DFT (r2SCAN) gives sulfur in an interstitial position in ErNi4In [F-43m] (remark: 4f moments left out) an excess volume of the cell with one added S atom over the pristine cell of 22.7 Å^3 and a total magnetic moment of the cell with one extra S atom relative to the pristine cell of 0.00 μ_B.